First-principles data

DFT (PBEsol) gives CaBaAs (space group I4/mmm, #139) a volume of 30.1 Å³ per atom.
DFT (r2SCAN) predicts that Rb2CaH4 (space group I4/mmm) (-1% biaxial strain in the (110) plane) has a hole mass (harmonic mean over directions) of 1.634 m_e, an energy relative to the unstrained cell of 0.699 meV/atom and a mean in-plane stress, positive in tension of -0.443 GPa.
DFT-LDA gives InCuGeS₄ (space group I4̄, #82) ((001) plane strained biaxially by +2.4%) a volume of 21.3 Å³ per atom.
PBE+D3(BJ) predicts that ordered Ga₀.₆₂₅Al₀.₃₇₅Te (space group P3m1, #156) has a hole mass (harmonic mean over directions) of 0.216 m_e.
DFT (PBE) predicts that IrRu3 (space group R-3m) has a density of states within about 0.2 eV of the Fermi level of 1.027 states/eV per atom and a mean Fermi velocity of 6.025 10⁵ m/s.
WC gives a freestanding sheet of Bi₂SSeTe a calculated smallest direct gap of 1.274 eV.
PET-MAD-S 1.6 (machine-learned potential) predicts that AlWTi (space group Fmm2, #42) (-1.6% strain applied along the [010] axis) has an energy relative to the unstrained cell of 3.009 meV/atom and a uniaxial stress, positive in tension of -3.752 GPa.
DFT (PBEsol) predicts that ZrHfC₂O₈ (space group I4̄m2, #119) (at p = 1.5 GPa) has a volume of 9.2 Å³ per atom.
EAM (force field) predicts that Mo₂WTa₂ (space group I4mm, #107) (under biaxial strain of +1.5% in the (001) plane, other dimensions fixed) has an energy relative to the unstrained cell of 11.89 meV/atom and a mean in-plane stress, positive in tension of 7.438 GPa.
DFT (PBEsol) gives V3Te4 (space group P63/m) a density of states within about 0.4 eV of the Fermi level of 0.711 states/eV per atom.
DFT (PBE) gives RhSr₂O₂S₂ (space group Imm2, #44) ((001) plane strained biaxially by +2%) a density of states within about 0.2 eV of the Fermi level of 0.532 states/eV per atom, a spin polarisation near the Fermi level of -55.67 %, a largest spin moment on one atom of 0.450 μB, an energy relative to the unstrained cell of 7.002 meV/atom and a mean in-plane stress, positive in tension of 2.848 GPa.
DFT (PBE) predicts that lanthanum orthoniobate (space group Pmc2₁, #26) (remark: doubtful) has a hole mass (harmonic mean over directions) of 2.227 m_e.
DFT (PBEsol) predicts that ordered Hf₀.₇₅Ti₀.₂₅C (space group Pmmm, #47) ((001) plane strained biaxially by -1%) has a lattice constant a of 3.178 Å, a lattice constant b of 4.496 Å, a lattice constant c of 6.448 Å, a density of 11.38 g/cm³, a mean distance to the nearest neighbour of 2.238 Å and a shortest distance from C to its first shell of neighbours of 2.224 Å.
optB88-vdW predicts that NiHfGeSi (space group Pm, #6) has a density of states within about 0.2 eV of the Fermi level of 0.517 states/eV per atom.
DFT (PBE) gives Cd4SSeTe2 (space group R3m) (+4.5% biaxial strain in the (0001) plane) (remark: doubtful: the gap is so narrow that the bands may be inverted) a mean electron effective mass of 0.06 electron masses.
DFT (PBEsol) predicts that TaRuBa₂O₆ (space group P4/mmm, #123) ((001) plane strained biaxially by +3%) has a density of states within about 0.2 eV of the Fermi level of 0.312 states/eV per atom, a spin polarisation near the Fermi level of -39.42 %, a largest spin moment on one atom of 0.948 μB, an energy relative to the unstrained cell of 28.11 meV/atom and a mean in-plane stress, positive in tension of 10.70 GPa.
WC gives SbFeO₂F₂ (space group C2/c, #15) a net magnetic moment of 0.00 μB per atom.
DFT-LDA gives MoTaSe₂Te₂ (space group P3m1, #156) a volume of 22.4 Å³ per atom.
hybrid DFT (HSE06) gives a sheet of CaI2 an ionization potential of 7.35 eV.
DFT (PBE) predicts that Fe₂BSb (space group P2₁, #4) has a volume of 13.9 Å³ per atom.
WC gives wurtzite gallium(III) antimonide (space group P6₃mc, #186) a lowest optical phonon at the zone centre (negative if imaginary) of 37.34 cm⁻¹.
PBE+D3(BJ) predicts that NbSnSe2Te2 (space group P-6m2) (at 3 GPa) has a lattice constant a of 3.661 Å, a lattice constant c of 12.21 Å, a density of 7.319 g/cm³ and a mean distance to the nearest neighbour of 2.759 Å.
PET-OMAD-S (machine-learned potential) predicts that W₂AlLiO₈ (space group P2, #3) ((100) plane strained biaxially by -0.75%) has a volume of 10.2 Å³ per atom.
DFT (PBEsol) gives NiBaS₂ (space group P4/nmm, #129) (-1% strain applied along the [110] axis) a mean transverse strain of 0.187 %.
DFT (PBE) predicts that a freestanding sheet of GeSc₂Se₂Te₂ (remark: doubtful) has an electron affinity of 5.79 eV.
PBE+D3(BJ) gives AlBP₂ (space group P3̄m1, #164) (at p = 1.5 GPa) a lattice constant a of 3.235 Å, a lattice constant c of 12.40 Å, a density of 2.947 g/cm³, a mean distance to the nearest neighbour of 2.102 Å, a shortest distance from B to its first shell of neighbours of 1.925 Å and a longest distance from B to its first shell of neighbours of 1.925 Å.
DFT-LDA gives WTiC2 (space group R-3m) a density of states within about 0.2 eV of the Fermi level of 0.307 states/eV per atom and a mean Fermi velocity of 6.123 10⁵ m/s.
PET-OMat-S (machine-learned potential) gives Al₅Rh₄Ni (space group P4/m, #83) (remark: without LO-TO splitting) a highest zone-center phonon frequency of 369 cm⁻¹.
HSE06@PBE predicts that Cs₃RbBrICl₂ (space group P4/mmm, #123) has a calculated smallest direct gap of 5.170 eV.
SevenNet-l3i5 (machine-learned potential) predicts that ZnGePAs (space group I2₁2₁2₁, #24) (-2% strain applied along the [010] axis) has an energy relative to the unstrained cell of 1.322 meV/atom and a uniaxial stress, positive in tension of -0.944 GPa.
PBE+D4 predicts that Ag₂K₃Rb₃O₂ (space group P4mm, #99) (remark: without LO-TO splitting) has a highest zone-center phonon frequency of 278 cm⁻¹.
HSE06@PBE predicts that SnGeSi2O8 (space group Cmm2) has a calculated band gap of 4.36 eV.